Computed values

1. wurtzite AlN [P63mc], C on N's site next to Li on Al's site, charge -2, spin 1/2, about C3v symmetry, nucleus: Al with 1 C at 1.89 Å and 3 N at 1.89 to 1.94 Å, 1.89 Å from the atom with the most spin, mean of 3 alike: DD-PBE0 on HSE06 geometries (remark: the isotropic part lacks core polarization) isotropic ²⁷Al hyperfine coupling a -33.1 MHz, axial ²⁷Al hyperfine coupling b (A∥ = a + 2b) 1.80 MHz